DFT results

r2SCAN on HSE06 geometries run on m-hafnium oxide, titanium substitutional on hafnium next to an oxygen vacancy, charge 0, spin 1, on the O site with 3 Hf at a mean 2.08 Å, about C1 symmetry, nucleus: Hf with 7 O at 2.05 to 2.25 Å, 6.19 Å from the atom with the most spin (remark: hardly checked against measurements for such a metal; the isotropic part lacks core polarization) finished: isotropic ¹⁷⁷Hf hyperfine coupling a = 5.07 MHz, axial ¹⁷⁷Hf hyperfine coupling b (A∥ = a + 2b) = 0.22 MHz